isolated neutral La–Pb diatomic system, lowest-energy state found, zero impact parameter, as a function of c.m. collision energy / scalar-relativistic MP2 (remark: not checked against measurements; less sure, as one determinant describes the pair poorly) / distance of closest approach at 1000 eV 0.793 angstrom
isolated neutral Os–Tl diatomic system, lowest-energy state found, zero impact parameter, as a function of c.m. collision energy / scalar-relativistic LDA (remark: not checked against measurements; lacks spin-orbit coupling, which matters here) / distance of closest approach at 1 eV 2.005 angstrom / distance of closest approach at 3 eV 1.928 angstrom / distance of closest approach at 10 eV 1.769 angstrom / distance of closest approach at 30 eV 1.551 angstrom / distance of closest approach at 100 eV 1.280 angstrom
isolated neutral Si–Fe diatomic system, lowest-energy state found, zero impact parameter, as a function of c.m. collision energy / scalar-relativistic CCSD(T) (remark: not checked against measurements; a point of its curve is missing) / distance of closest approach at 30 eV 1.132 angstrom
isolated neutral Hf–Tl diatomic system, lowest-energy state found, zero impact parameter, as a function of c.m. collision energy / scalar-relativistic MP2 (remark: not checked against measurements) / distance of closest approach at 300 eV 1.017 angstrom
an isolated pair of neutral Re and Tl atoms, lowest electronic state found, head-on collision, by centre-of-mass energy / scalar-relativistic LDA (remark: not checked against measurements) / distance of closest approach at 300 eV 1.028 angstrom / distance of closest approach at 1000 eV 0.784 angstrom / distance of closest approach at 3000 eV 0.592 angstrom